Crystal	Symmetry	Case	Functional	Remark	Result
Ge3N4	P31c	(0001) surface, ending in 3 N over Ge3N, from the bulk band edges	r2SCAN meta-GGA	-	E_vac − E_VBM 6.99 eV
Ti₂ZrPb₃O₉	Pmm2	Zr-site Mn	HSE06 hybrid DFT	further charges may be stable	acceptor level (0/-) above E_v 1.11 eV; acceptor level (0/-) below E_c 2.28 eV; double acceptor level (-/2-) above E_v 1.89 eV; double acceptor level (-/2-) below E_c 1.50 eV